Relaxed structures from a DFT study of Mg substituting for Ir at the Σ3 (111)[1-10] symmetric tilt grain boundary in CsCl-type IrAl

They can include metastable forms and reference structures, such as a clean host or a free molecule. Learned potentials proposed many of the starting structures, and made any amorphous part.

A periodic cell (Al64Ir63Mg), relaxed in r2SCAN:
128
Lattice="11.9744 0 0 0 11.9744 0 0 0 11.9744" pbc="T T T"
Ir 2.966 0 0.001
Ir 5.986 0 0.001
Ir 9.006 0 0.001
Mg 11.972 0 0.001
Ir 3.002 3.004 0.001
Ir 5.986 2.996 0.001
Ir 8.969 3.005 0.001
Ir 11.973 2.967 0.001
Ir 2.994 5.987 0.001
Ir 5.986 5.987 0.001
Ir 8.977 5.988 0.001
Ir 11.973 5.987 0.001
Ir 3.002 8.97 0.001
Ir 5.986 8.979 0.001
Ir 8.969 8.971 0.001
Ir 11.973 9.008 0.001
Al 1.521 1.523 1.523
Al 4.488 1.49 1.49
Al 7.484 1.49 1.49
Al 10.45 1.523 1.523
Al 1.488 4.49 1.49
Al 4.49 4.492 1.498
Al 7.482 4.492 1.498
Al 10.483 4.49 1.49
Al 1.488 7.485 1.49
Al 4.49 7.483 1.498
Al 7.482 7.483 1.498
Al 10.483 7.485 1.49
Al 1.521 10.452 1.523
Al 4.488 10.485 1.49
Al 7.484 10.485 1.49
Al 10.45 10.451 1.523
Ir 3.003 0 3.004
Ir 5.986 0 2.996
Ir 8.969 0 3.005
Ir 11.973 0 2.969
Ir 2.998 2.999 3
Ir 5.986 2.993 2.993
Ir 8.974 2.999 3
Ir 11.973 3.005 3.005
Ir 2.991 5.987 2.994
Ir 5.986 5.987 2.994
Ir 8.98 5.987 2.994
Ir 11.973 5.987 2.996
Ir 2.998 8.976 3
Ir 5.986 8.982 2.993
Ir 8.974 8.976 3
Ir 11.973 8.97 3.004
Al 1.488 1.49 4.49
Al 4.49 1.498 4.492
Al 7.481 1.498 4.492
Al 10.483 1.49 4.49
Al 1.496 4.492 4.492
Al 4.49 4.492 4.492
Al 7.481 4.492 4.492
Al 10.476 4.492 4.492
Al 1.496 7.483 4.492
Al 4.49 7.483 4.492
Al 7.481 7.483 4.492
Al 10.476 7.483 4.492
Al 1.488 10.485 4.49
Al 4.49 10.477 4.492
Al 7.481 10.477 4.492
Al 10.484 10.485 4.49
Ir 2.994 0 5.988
Ir 5.986 0 5.988
Ir 8.978 0 5.988
Ir 11.973 0 5.988
Ir 2.991 2.993 5.988
Ir 5.986 2.994 5.988
Ir 8.98 2.993 5.988
Ir 11.973 2.995 5.988
Ir 2.992 5.987 5.988
Ir 5.986 5.987 5.988
Ir 8.979 5.987 5.988
Ir 11.973 5.987 5.988
Ir 2.991 8.982 5.988
Ir 5.986 8.981 5.988
Ir 8.98 8.982 5.988
Ir 11.973 8.979 5.988
Al 1.488 1.49 7.486
Al 4.49 1.498 7.483
Al 7.481 1.498 7.484
Al 10.483 1.49 7.486
Al 1.496 4.492 7.484
Al 4.49 4.492 7.484
Al 7.481 4.492 7.484
Al 10.476 4.492 7.484
Al 1.496 7.483 7.484
Al 4.49 7.483 7.483
Al 7.481 7.483 7.483
Al 10.476 7.483 7.484
Al 1.488 10.485 7.486
Al 4.49 10.477 7.483
Al 7.481 10.477 7.483
Al 10.483 10.485 7.486
Ir 3.002 0 8.971
Ir 5.985 0 8.98
Ir 8.969 0 8.971
Ir 11.973 0 9.007
Ir 2.998 2.999 8.976
Ir 5.986 2.993 8.982
Ir 8.974 2.999 8.976
Ir 11.973 3.005 8.971
Ir 2.991 5.987 8.982
Ir 5.986 5.987 8.981
Ir 8.98 5.987 8.982
Ir 11.973 5.987 8.979
Ir 2.998 8.976 8.976
Ir 5.986 8.982 8.982
Ir 8.974 8.976 8.976
Ir 11.973 8.97 8.971
Al 1.521 1.523 10.453
Al 4.488 1.49 10.486
Al 7.484 1.49 10.486
Al 10.45 1.524 10.452
Al 1.488 4.49 10.485
Al 4.49 4.492 10.478
Al 7.482 4.492 10.478
Al 10.483 4.49 10.485
Al 1.488 7.485 10.485
Al 4.49 7.483 10.478
Al 7.481 7.483 10.478
Al 10.483 7.485 10.485
Al 1.521 10.452 10.453
Al 4.488 10.485 10.486
Al 7.483 10.485 10.486
Al 10.45 10.451 10.452

A periodic cell (Al64Ir63Mg), relaxed in r2SCAN with the first 20 atoms held:
128
Lattice="8.4672 0 0 4.2336 7.3328 0 0 0 28.9184" pbc="T T T"
Al 3.175 0.611 0
Al 7.409 0.611 0
Al 5.292 4.277 0
Al 9.526 4.277 0
Ir 3.175 3.055 1.289
Ir 7.409 3.055 1.289
Ir 5.292 6.722 1.289
Ir 9.526 6.722 1.289
Al 1.058 1.833 1.959
Al 5.292 1.833 1.959
Al 3.175 5.5 1.959
Al 7.409 5.5 1.959
Al 1.058 1.833 26.959
Al 5.292 1.833 26.959
Al 3.175 5.5 26.959
Al 7.409 5.5 26.959
Ir 3.175 3.055 27.63
Ir 7.409 3.055 27.63
Ir 5.292 6.722 27.63
Ir 9.526 6.722 27.63
Ir 3.176 0.61 2.964
Ir 7.409 0.609 2.967
Ir 5.292 4.276 2.966
Ir 9.527 4.276 2.967
Al 3.177 3.054 3.783
Al 7.41 3.054 3.777
Al 5.293 6.72 3.783
Al 9.527 6.72 3.783
Ir 1.061 1.831 4.656
Ir 5.293 1.831 4.656
Ir 3.177 5.497 4.659
Ir 7.411 5.498 4.656
Al 3.178 0.608 5.481
Al 7.412 0.606 5.486
Al 5.293 4.276 5.486
Al 9.53 4.276 5.486
Ir 3.179 3.054 6.377
Ir 7.412 3.052 6.361
Ir 5.294 6.717 6.377
Ir 9.531 6.717 6.377
Al 1.063 1.829 7.215
Al 5.296 1.829 7.216
Al 3.179 5.496 7.223
Al 7.413 5.496 7.215
Ir 3.18 0.607 8.064
Ir 7.413 0.609 8.08
Ir 5.298 4.272 8.079
Ir 9.529 4.272 8.079
Al 7.414 3.05 8.927
Al 3.18 3.051 8.982
Al 5.296 6.716 8.982
Al 9.532 6.716 8.982
Ir 1.068 1.826 9.783
Ir 5.293 1.826 9.783
Ir 3.181 5.495 9.795
Ir 7.414 5.499 9.783
Al 3.181 0.606 10.618
Al 7.415 0.567 10.675
Al 5.264 4.292 10.675
Al 9.565 4.292 10.674
Ir 7.414 3.05 11.414
Ir 3.181 2.974 11.565
Ir 5.364 6.755 11.566
Ir 9.465 6.754 11.564
Al 5.412 1.893 12.393
Al 9.416 1.893 12.395
Al 7.414 5.362 12.394
Al 3.18 5.494 12.498
Ir 7.414 0.618 13.171
Ir 5.308 4.266 13.17
Ir 9.52 4.266 13.171
Mg 3.182 0.607 13.262
Al 7.416 3.059 14.518
Al 3.181 3.166 14.595
Al 5.203 6.67 14.594
Al 9.628 6.669 14.595
Ir 3.176 0.616 15.739
Ir 7.411 0.618 15.777
Ir 5.295 4.282 15.777
Ir 9.526 4.282 15.777
Al 1.074 1.83 16.395
Al 5.278 1.83 16.394
Al 7.41 5.522 16.393
Al 11.644 5.505 16.466
Ir 3.176 3.067 17.443
Ir 7.41 3.061 17.427
Ir 5.289 6.725 17.443
Ir 9.531 6.725 17.442
Al 3.176 0.617 18.241
Al 7.409 0.623 18.264
Al 5.298 4.28 18.263
Al 9.521 4.281 18.264
Ir 1.063 1.837 19.127
Ir 5.289 1.837 19.127
Ir 7.409 5.51 19.127
Ir 11.643 5.506 19.144
Al 3.175 3.061 19.963
Al 7.409 3.061 19.952
Al 5.292 6.727 19.963
Al 9.526 6.727 19.963
Ir 3.175 0.616 20.845
Ir 7.409 0.618 20.849
Ir 5.294 4.281 20.849
Ir 9.524 4.281 20.848
Al 5.292 1.838 21.694
Al 9.525 1.838 21.694
Al 7.409 5.504 21.694
Al 11.642 5.504 21.701
Ir 7.409 3.059 22.549
Ir 3.175 3.059 22.55
Ir 5.292 6.726 22.55
Ir 9.525 6.726 22.55
Al 3.175 0.614 23.433
Al 7.409 0.615 23.434
Al 5.293 4.28 23.434
Al 9.525 4.28 23.434
Ir 5.292 1.835 24.263
Ir 9.526 1.836 24.263
Ir 7.409 5.502 24.263
Ir 11.642 5.502 24.264
Al 3.175 3.057 25.137
Al 7.409 3.057 25.136
Al 5.292 6.724 25.137
Al 9.525 6.724 25.137
Ir 3.175 0.612 25.954
Ir 7.408 0.612 25.954
Ir 5.292 4.279 25.954
Ir 9.525 4.278 25.954

A periodic cell (Al64Ir63Mg), relaxed in r2SCAN with the first 20 atoms held:
128
Lattice="8.4672 0 0 4.2336 7.3328 0 0 0 28.9184" pbc="T T T"
Al 3.175 0.611 0
Al 7.409 0.611 0
Al 5.292 4.277 0
Al 9.526 4.277 0
Ir 3.175 3.055 1.289
Ir 7.409 3.055 1.289
Ir 5.292 6.722 1.289
Ir 9.526 6.722 1.289
Al 1.058 1.833 1.959
Al 5.292 1.833 1.959
Al 3.175 5.5 1.959
Al 7.409 5.5 1.959
Al 1.058 1.833 26.959
Al 5.292 1.833 26.959
Al 3.175 5.5 26.959
Al 7.409 5.5 26.959
Ir 3.175 3.055 27.63
Ir 7.409 3.055 27.63
Ir 5.292 6.722 27.63
Ir 9.526 6.722 27.63
Ir 3.175 0.612 2.963
Ir 7.408 0.61 2.965
Ir 5.29 4.276 2.963
Ir 9.527 4.276 2.963
Al 3.175 3.055 3.785
Al 7.409 3.055 3.782
Al 5.292 6.721 3.782
Al 9.525 6.721 3.782
Ir 7.409 5.499 4.645
Ir 1.059 1.832 4.658
Ir 5.292 1.832 4.658
Ir 3.175 5.498 4.658
Al 3.175 0.61 5.485
Al 7.409 0.61 5.483
Al 5.292 4.276 5.485
Al 9.526 4.276 5.485
Ir 3.175 3.054 6.375
Ir 7.409 3.063 6.365
Ir 5.3 6.716 6.365
Ir 9.518 6.716 6.366
Al 1.056 1.83 7.232
Al 5.295 1.83 7.232
Al 3.175 5.501 7.232
Al 7.409 5.498 7.212
Ir 7.409 0.61 8.05
Ir 3.175 0.611 8.075
Ir 5.291 4.275 8.075
Ir 9.527 4.275 8.075
Al 7.409 3.033 8.953
Al 3.176 3.054 8.977
Al 5.274 6.73 8.953
Al 9.543 6.73 8.953
Ir 1.079 1.843 9.813
Ir 5.272 1.843 9.812
Ir 3.176 5.474 9.812
Ir 7.408 5.497 9.769
Al 3.176 0.581 10.651
Al 7.409 0.609 10.652
Al 5.315 4.288 10.65
Al 9.502 4.29 10.651
Ir 7.408 3.05 11.477
Ir 5.29 6.72 11.477
Ir 9.528 6.72 11.477
Mg 3.175 3.052 11.773
Al 7.408 5.497 12.441
Al 5.364 1.788 12.554
Al 9.452 1.788 12.556
Al 11.641 5.58 12.554
Ir 3.175 0.592 13.147
Ir 5.306 4.282 13.148
Ir 9.511 4.282 13.147
Ir 7.409 0.608 13.188
Al 7.419 3.071 14.519
Al 5.311 6.723 14.519
Al 9.523 6.721 14.521
Al 3.183 3.063 14.653
Ir 3.18 0.623 15.759
Ir 7.413 0.617 15.769
Ir 5.294 4.282 15.757
Ir 9.536 4.28 15.759
Al 1.061 1.837 16.44
Al 5.297 1.838 16.441
Al 3.179 5.506 16.441
Al 7.414 5.505 16.382
Ir 3.179 3.06 17.446
Ir 7.413 3.065 17.435
Ir 5.3 6.724 17.435
Ir 9.526 6.724 17.436
Al 3.179 0.615 18.254
Al 7.412 0.615 18.258
Al 5.296 4.282 18.253
Al 9.529 4.282 18.254
Ir 1.061 1.837 19.132
Ir 5.297 1.837 19.132
Ir 3.179 5.505 19.132
Ir 7.412 5.504 19.125
Al 3.178 3.059 19.964
Al 7.412 3.06 19.959
Al 5.296 6.725 19.959
Al 9.528 6.725 19.959
Ir 3.178 0.615 20.845
Ir 7.412 0.615 20.847
Ir 5.295 4.281 20.845
Ir 9.529 4.281 20.845
Al 1.06 1.836 21.697
Al 5.295 1.836 21.697
Al 3.178 5.504 21.697
Al 7.411 5.503 21.692
Ir 3.178 3.058 22.548
Ir 7.411 3.059 22.548
Ir 5.295 6.724 22.548
Ir 9.527 6.724 22.548
Al 3.177 0.613 23.433
Al 7.411 0.613 23.433
Al 5.294 4.28 23.433
Al 9.527 4.28 23.433
Ir 1.06 1.835 24.262
Ir 5.293 1.835 24.262
Ir 3.176 5.501 24.262
Ir 7.41 5.501 24.262
Al 3.177 3.057 25.137
Al 7.41 3.057 25.137
Al 5.293 6.723 25.137
Al 9.527 6.723 25.137
Ir 3.176 0.612 25.953
Ir 7.409 0.612 25.952
Ir 5.293 4.278 25.953
Ir 9.526 4.278 25.953

A slab (Al64Ir63Mg), relaxed in r2SCAN with the first 20 atoms held:
128
Lattice="8.4672 0 0 4.2336 7.3328 0 0 0 40.12" pbc="T T F"
Al 5.289 1.839 17.598
Al 9.523 1.839 17.598
Al 7.406 5.506 17.598
Al 11.639 5.506 17.598
Ir 3.172 3.061 18.259
Ir 7.406 3.061 18.259
Ir 5.289 6.728 18.259
Ir 9.523 6.728 18.259
Al 3.172 0.617 19.563
Al 7.406 0.617 19.563
Al 5.289 4.283 19.563
Al 9.523 4.283 19.563
Ir 3.172 3.061 20.841
Ir 7.406 3.061 20.841
Ir 5.289 6.728 20.841
Ir 9.523 6.728 20.841
Al 5.289 1.839 21.519
Al 9.523 1.839 21.519
Al 7.406 5.506 21.519
Al 11.639 5.506 21.519
Mg 3.172 0.616 6.16
Ir 7.407 0.607 6.501
Ir 5.279 4.289 6.502
Ir 9.533 4.29 6.502
Al 11.64 5.505 7.047
Al 7.406 5.382 7.149
Al 5.395 1.899 7.151
Al 9.417 1.901 7.151
Ir 3.172 2.963 7.966
Ir 5.373 6.776 7.968
Ir 9.439 6.776 7.968
Ir 7.406 3.061 8.104
Al 3.172 0.616 8.889
Al 7.406 0.581 8.883
Al 5.258 4.3 8.883
Al 9.554 4.3 8.883
Ir 5.288 1.838 9.764
Ir 9.524 1.838 9.764
Ir 7.406 5.507 9.763
Ir 11.639 5.505 9.759
Al 3.172 3.058 10.541
Al 5.291 6.728 10.542
Al 9.52 6.728 10.542
Al 7.406 3.061 10.596
Ir 3.172 0.617 11.48
Ir 7.406 0.618 11.477
Ir 5.29 4.282 11.476
Ir 9.521 4.282 11.476
Al 5.288 1.838 12.325
Al 9.523 1.839 12.325
Al 7.406 5.506 12.324
Al 11.639 5.505 12.322
Ir 3.172 3.062 13.17
Ir 7.406 3.061 13.187
Ir 5.288 6.727 13.171
Ir 9.524 6.727 13.171
Al 3.172 0.617 14.061
Al 7.406 0.616 14.06
Al 5.288 4.284 14.06
Al 9.524 4.284 14.06
Ir 5.289 1.839 14.891
Ir 9.523 1.839 14.891
Ir 7.406 5.507 14.891
Ir 11.64 5.506 14.889
Al 3.172 3.061 15.762
Al 7.406 3.061 15.768
Al 5.289 6.728 15.762
Al 9.523 6.728 15.762
Ir 3.172 0.618 16.582
Ir 7.406 0.617 16.58
Ir 5.288 4.285 16.581
Ir 9.523 4.285 16.58
Ir 3.172 0.617 22.522
Ir 7.406 0.617 22.522
Ir 5.289 4.283 22.522
Ir 9.523 4.283 22.522
Al 3.172 3.06 23.339
Al 7.406 3.06 23.339
Al 5.289 6.726 23.339
Al 9.523 6.726 23.339
Ir 5.289 1.838 24.214
Ir 9.522 1.838 24.214
Ir 7.406 5.504 24.214
Ir 11.639 5.504 24.214
Al 3.172 0.615 25.048
Al 7.406 0.615 25.048
Al 5.289 4.281 25.048
Al 9.523 4.281 25.048
Ir 3.172 3.059 25.925
Ir 7.406 3.059 25.925
Ir 5.289 6.725 25.925
Ir 9.523 6.725 25.925
Al 5.289 1.836 26.792
Al 9.522 1.836 26.792
Al 7.406 5.502 26.792
Al 11.639 5.502 26.792
Ir 3.172 0.613 27.633
Ir 7.406 0.613 27.633
Ir 5.289 4.279 27.633
Ir 9.523 4.279 27.633
Al 3.172 3.057 28.511
Al 7.406 3.057 28.511
Al 5.289 6.723 28.511
Al 9.523 6.723 28.511
Ir 5.289 1.834 29.348
Ir 9.523 1.834 29.348
Ir 7.406 5.5 29.348
Ir 11.639 5.5 29.348
Al 3.172 0.612 30.261
Al 7.406 0.613 30.261
Al 5.289 4.279 30.261
Al 9.522 4.279 30.261
Ir 3.172 3.056 31.019
Ir 7.406 3.056 31.019
Ir 5.289 6.723 31.019
Ir 9.523 6.723 31.019
Al 5.289 1.835 32.16
Al 9.522 1.835 32.159
Al 7.406 5.502 32.16
Al 11.639 5.502 32.159
Ir 3.172 0.614 32.749
Ir 7.406 0.614 32.749
Ir 5.289 4.28 32.749
Ir 9.523 4.28 32.749
Al 3.172 3.054 33.625
Al 7.406 3.055 33.625
Al 5.289 6.721 33.625
Al 9.523 6.721 33.625

A slab (Al64Ir63Mg), relaxed in r2SCAN with the first 20 atoms held:
128
Lattice="8.4672 0 0 4.2336 7.3328 0 0 0 40.12" pbc="T T F"
Al 5.289 1.839 17.598
Al 9.523 1.839 17.598
Al 7.406 5.506 17.598
Al 11.639 5.506 17.598
Ir 3.172 3.061 18.259
Ir 7.406 3.061 18.259
Ir 5.289 6.728 18.259
Ir 9.523 6.728 18.259
Al 3.172 0.617 19.563
Al 7.406 0.617 19.563
Al 5.289 4.283 19.563
Al 9.523 4.283 19.563
Ir 3.172 3.061 20.841
Ir 7.406 3.061 20.841
Ir 5.289 6.728 20.841
Ir 9.523 6.728 20.841
Al 5.289 1.839 21.519
Al 9.523 1.839 21.519
Al 7.406 5.506 21.519
Al 11.639 5.506 21.519
Ir 7.406 0.646 6.525
Ir 5.315 4.269 6.526
Ir 9.497 4.269 6.526
Al 11.64 5.504 7.025
Al 1.082 1.823 7.106
Al 5.262 1.823 7.106
Al 7.406 5.537 7.104
Ir 3.172 3.035 8.038
Ir 5.31 6.739 8.039
Ir 9.502 6.739 8.039
Ir 7.406 3.061 8.084
Al 3.172 0.616 8.681
Al 7.406 0.616 8.903
Al 5.289 4.282 8.903
Al 9.523 4.282 8.903
Ir 1.066 1.832 9.767
Ir 5.279 1.832 9.767
Ir 7.406 5.518 9.766
Ir 11.64 5.504 9.8
Al 3.172 3.053 10.56
Al 7.406 3.06 10.574
Al 5.295 6.729 10.561
Al 9.517 6.729 10.561
Ir 3.172 0.616 11.465
Ir 7.406 0.622 11.489
Ir 5.295 4.279 11.489
Ir 9.517 4.279 11.489
Al 1.059 1.836 12.321
Al 5.285 1.836 12.321
Al 7.406 5.508 12.32
Al 11.64 5.504 12.331
Ir 3.172 3.062 13.177
Ir 7.406 3.06 13.187
Ir 5.288 6.726 13.177
Ir 9.524 6.726 13.177
Al 3.172 0.616 14.047
Al 7.406 0.617 14.064
Al 5.29 4.282 14.064
Al 9.522 4.282 14.064
Ir 5.288 1.838 14.894
Ir 9.524 1.838 14.894
Ir 7.406 5.507 14.894
Ir 11.64 5.505 14.896
Al 3.172 3.059 15.763
Al 7.406 3.061 15.764
Al 5.29 6.727 15.762
Al 9.522 6.727 15.762
Ir 3.172 0.617 16.582
Ir 7.406 0.617 16.585
Ir 5.289 4.284 16.586
Ir 9.523 4.284 16.585
Ir 3.172 0.617 22.523
Ir 7.406 0.618 22.524
Ir 5.289 4.283 22.523
Ir 9.522 4.283 22.523
Al 3.172 3.06 23.338
Al 7.406 3.06 23.338
Al 5.289 6.726 23.338
Al 9.523 6.726 23.338
Ir 5.29 1.839 24.217
Ir 9.522 1.839 24.217
Ir 7.406 5.504 24.217
Ir 11.639 5.505 24.215
Al 3.172 0.616 25.044
Al 7.406 0.614 25.048
Al 5.288 4.282 25.047
Al 9.524 4.282 25.048
Ir 3.172 3.059 25.928
Ir 7.406 3.059 25.93
Ir 5.289 6.725 25.929
Ir 9.523 6.725 25.929
Al 5.289 1.836 26.79
Al 9.522 1.836 26.79
Al 7.406 5.502 26.79
Al 11.639 5.503 26.786
Ir 3.172 0.613 27.629
Ir 7.406 0.61 27.64
Ir 5.286 4.281 27.64
Ir 9.525 4.281 27.64
Al 3.172 3.054 28.512
Al 7.406 3.057 28.509
Al 5.291 6.725 28.512
Al 9.52 6.725 28.512
Ir 5.288 1.833 29.354
Ir 9.523 1.833 29.354
Ir 7.406 5.5 29.353
Ir 11.639 5.499 29.363
Al 3.172 0.611 30.233
Al 7.406 0.617 30.259
Al 5.294 4.276 30.26
Al 9.518 4.276 30.26
Ir 3.172 3.037 31.043
Ir 7.406 3.055 31.026
Ir 5.305 6.731 31.042
Ir 9.507 6.731 31.043
Al 5.295 1.839 32.143
Al 9.517 1.839 32.142
Al 7.406 5.496 32.142
Al 11.639 5.501 32.072
Ir 3.172 0.614 32.777
Ir 7.406 0.616 32.755
Ir 5.292 4.278 32.757
Ir 9.52 4.278 32.756
Al 7.406 3.052 33.609
Al 3.172 3.189 33.614
Al 5.166 6.651 33.614
Al 9.645 6.651 33.614
Mg 3.172 0.601 35.248
